Calculated properties

Q: What does DFT (r2SCAN) give for monoclinic ordered Ta0.2Nb0.8N (Cm) (under biaxial strain of +3% in the (001) plane)?
A: The density of states within about 0.2 eV of the Fermi level is 0.058 states/eV per atom, the energy relative to the unstrained cell is 40.69 meV/atom and the mean in-plane stress, positive in tension is 19.16 GPa.

Q: What does PET-OMAD-S+D3(BJ) (machine-learned potential) give for Sc3InAlN5 (Cm)?
A: The energy of formation is -1.55 eV/atom.

Q: What does DFT (PBEsol) give for trigonal Sr3SiSe (P3m1)?
A: The mean electron mass is 0.34 m_e.

Task: estimate the PET-OMat-S+D3(BJ) (machine-learned potential) result for rhombohedral Zn3InGaO6 (R3m) (uniaxial [1-100] strain of +3.6%).
Answer: energy relative to the unstrained cell 6.634 meV/atom and uniaxial stress, positive in tension 4.997 GPa

Task: estimate the DFT (PBEsol) result for cubic ErZnPb (F-43m) (under biaxial strain of +3% in the (001) plane) (remark: not the ground state).
Answer: volume 25.6 Å³/atom

Task: estimate the DFT (PBE) result for trigonal InGaAlN3 (P3m1).
Answer: calculated smallest direct gap 0.739 eV

Q: What does DFT (r2SCAN) give for trigonal Sr2H3I (P-3m1) (uniaxial [1-100] strain of -1%) (remark: doubtful)?
A: The mean electron mass is 0.57 m_e.

Task: estimate the WC result for hcp Ru (P63/mmc) (at 4 GPa).
Answer: density of states within about 0.2 eV of the Fermi level 0.787 states/eV per atom and mean Fermi velocity 6.631 10⁵ m/s

Task: estimate the SevenNet-l3i5 (machine-learned potential) result for In2Hf2O7 (C2/m).
Answer: volume 15.6 Å³/atom

Task: estimate the GLLB-SC result for trigonal ScAl4BN6 (P3m1).
Answer: mean electron mass 1.63 m_e

Task: estimate the DFT (PBE) result for L10 NiFe (P4/mmm) (under an applied pressure of 5 GPa).
Answer: density of states within about 0.2 eV of the Fermi level 0.632 states/eV per atom, mean Fermi velocity 4.681 10⁵ m/s, spin polarisation near the Fermi level -37.54 % and largest spin moment on one atom 2.593 μB
When Fe0.5Ni0.5 (alloy, Fm-3m) at ambient pressure is measured, the ordered moment is 2.6 μB (for Fe, neutron diffraction and magnetometry).

Q: What does DFT (PBEsol) give for Ga3AlP3As (R3m) (-4.5% biaxial strain in the (11-20) plane, other dimensions held)?
A: The hole mass (harmonic mean over directions) is 0.266 m_e, the energy relative to the unstrained cell is 58.46 meV/atom and the mean in-plane stress, positive in tension is -10.78 GPa.

Q: What does DFT (PBE) give for HfTiO4 (I-4m2) (-2.4% biaxial strain in the (001) plane)?
A: The volume is 12.6 Å³/atom.

Task: estimate the DFT (LDA) result for rhombohedral NiSnI6 (R3).
Answer: bulk modulus 23 GPa

Task: estimate the DFT (LDA) result for monoclinic ordered Mg0.4Cd0.6S0.2Te0.8 (Cm) (remark: doubtful).
Answer: hole mass (harmonic mean over directions) 0.250 m_e

Q: What does DFT (PBEsol) give for C54-titanium disilicide (uniaxially strained by +2% along [001], zero transverse strain)?
A: The density of states within about 0.2 eV of the Fermi level is 0.380 states/eV per atom, the energy relative to the unstrained cell is 6.714 meV/atom and the uniaxial stress, positive in tension is 8.019 GPa.

Task: estimate the DFT (PBEsol) result for orthorhombic TaSiCSn (Pmm2) (under biaxial strain of -2.4% in the (001) plane).
Answer: longest distance from Sn to its first shell of neighbours 2.158 Å and strain normal to the (001) plane 1.166 %

Task: estimate the PBE+D3 result for trigonal ordered In0.25Ga0.125Al0.625N (P3m1) (+1.6% equibiaxial strain in (0001), other strain components zero).
Answer: calculated smallest direct gap 1.038 eV

Q: What does PBE+U give for orthorhombic RbV2O5 (Pmmn)?
A: The largest spin moment on one atom is 0.647 μB.

Task: estimate the DFT (PBEsol) result for tetragonal palladium (I4/mmm) (remark: doubtful: the cell is unstable against strain in DFT).
Answer: elastic constant C11 178.3 GPa, elastic constant C12 224.8 GPa, elastic constant C13 189.5 GPa, elastic constant C33 238.8 GPa and elastic constant C44 94.12 GPa

Task: estimate the DFT (PBEsol) result for tetragonal ordered Ba0.5Sr0.5HfO3 (P4/mmm).
Answer: energy of formation -3.48 eV/atom

Q: What does LAK give for Heusler MnRh2Ge?
A: The density of states within about 0.2 eV of the Fermi level is 0.251 states/eV per atom, the mean Fermi velocity is 6.522 10⁵ m/s, the spin polarisation near the Fermi level is 86.87 % and the largest spin moment on one atom is 3.895 μB.

Task: estimate the RPBE result for monoclinic barium bismuth oxide (C2/m) (remark: doubtful: so small a gap may close between the k-points).
Answer: calculated band gap 0.02 eV

Q: What does DFT (PBEsol) give for tetragonal RbPbI2Br (P4/mmm)?
A: The hole mass (harmonic mean over directions) is 0.119 m_e, the shear modulus (Hill average) is 7.36 GPa, the Young's modulus (Hill average) is 19.52 GPa and the highest zone-centre vibration of the computed cell is 92.60 cm⁻¹.